Calculated properties

[WC] stannite CZGS in I-42m, Co incorporated on the Ge sublattice, substitution level 1/4 (remark: doubtful: the moment doesn't fit the electron count, so bands are partly filled on this k-mesh): M_tot per cell = 2.114 Bohr magnetons, maximum site-projected spin moment = 1.716 Bohr magnetons
[LDA (VWN)] berndtite (tin(IV) sulfide) in P-3m1, Bi incorporated on the Sn sublattice, substitution level 1/9 (remark: doubtful): M_tot per cell = 0.001 Bohr magnetons, maximum site-projected spin moment = 0.000 Bohr magnetons
[r2SCAN] NbO4V in P2/c, S incorporated on the O sublattice (next to 2 Nb and 1 V), substitution level 1/16: M_tot per cell = 8 Bohr magnetons, maximum site-projected spin moment = 1.687 Bohr magnetons
[r2SCAN] SrMoF6 in P312, Lu substituting for Sr, 1 in 6: M_tot per cell = 13 Bohr magnetons, maximum site-projected spin moment = 1.372 Bohr magnetons